According to PBE+D3(BJ), a P dopant on a Te site (P_Te) (site 4 of 5) in Y2Te5 [P21/m, monoclinic] (1 of 20 replaced) has a substitution energy of 1.67 eV.
According to PET-OMat-S (machine-learned potential), an Al dopant on a Si site (Al_Si) in GeSiO4 [Cmmm, orthorhombic] (1 of 4 replaced) has a substitution energy of 0.92 eV.
At the PBEsol level, a C dopant on a Ge site (C_Ge) in SnSiGe2 [P-4m2, tetragonal] (1 of 16 replaced) shows a substitution energy of 1.77 eV.
According to r²SCAN+SOC, a Ti dopant on a Nb site (Ti_Nb) in sulvanite-type copper niobium sulfide (1 of 4 replaced) has a substitution energy of -0.22 eV.
According to PBEsol, Cs substituting for K in cubic K2SiF6 [Fm-3m] (1 in 8) (remark: doubtful: it includes the strain energy of another functional's geometry) has a substitution energy of 0.11 eV.
At the SevenNet-0 (machine-learned potential) level, a Sn dopant on a Ti site (Sn_Ti) (next to 1 C and 5 N) in Ti3Hf3C2N4 [Cm, monoclinic] (1 of 9 replaced) shows a substitution energy of 5.33 eV.
At the MACE-MPA-0 (machine-learned potential) level, a W dopant on a Sb site (W_Sb) in permingeatite (Cu3SbSe4) (1 of 4 replaced) shows a substitution energy of 0.37 eV.
According to PBEsol, Sc substituting for Zr (8-fold site) in Zr3GeO8 [I-42m] (1 in 6) has a substitution energy of 2.74 eV.